[MACE-MPA-0 (machine-learned potential)] BaCa₂Pb [Cmcm] (remark: doubtful: it relaxed to a cell whose proportions differ from the given one's by over 8%): E_form = -0.40 eV/atom
[DFT-r2SCAN] Mo5Ni6Al [Immm]: θD^el = 426.9 K